DFT results

ZnInGaSe4 (I-4) by r²SCAN+rVV10 => specific heat cv at 298 K 0.293 kJ/(kg K)
NbCuK2Se4 (Fddd) by r²SCAN+rVV10 => specific heat cv at 298 K 0.345 kJ/(kg K)
CdBiSe2Br (Pnma) by r²SCAN+rVV10 => specific heat cv at 298 K 0.217 kJ/(kg K)
1T-Gd2CCl2 by r²SCAN+rVV10 => specific heat cv at 298 K 0.286 kJ/(kg K)
KCaBe2B2O6F (P-31c) by r²SCAN => specific heat cv at 298 K 0.861 kJ/(kg K)
Ba2GeTe2Se2 (P21/m) by r²SCAN+rVV10 => specific heat cv at 298 K 0.222 kJ/(kg K)
TiAl2Cl8 (C2/c) by r²SCAN+U+rVV10 => specific heat cv at 298 K 0.634 kJ/(kg K)
TiPr2O5 (Pnma) by r²SCAN => specific heat cv at 298 K 0.385 kJ/(kg K)
Ag2GeO3 (Cmc21) by r²SCAN => specific heat cv at 298 K 0.362 kJ/(kg K)
C6H8MnN10O2 (Aea2) by r²SCAN+rVV10 => specific heat cv at 298 K 0.920 kJ/(kg K)
Ca3Sr2Sb4 (P21/c) by r²SCAN+rVV10 => specific heat cv at 298 K 0.278 kJ/(kg K)
CuMgYP2 (P3m1) by r²SCAN => specific heat cv at 298 K 0.472 kJ/(kg K)
Pd2Sr3O6 (C2/c) by r²SCAN => specific heat cv at 298 K 0.393 kJ/(kg K)
Cd2MgO3 (Cmc21) by r²SCAN => specific heat cv at 298 K 0.407 kJ/(kg K)
AlBa3S4Cl (Pnma) by r²SCAN+rVV10 => specific heat cv at 298 K 0.343 kJ/(kg K)
Mg2GeO4 (Imma) by r²SCAN => specific heat cv at 298 K 0.667 kJ/(kg K)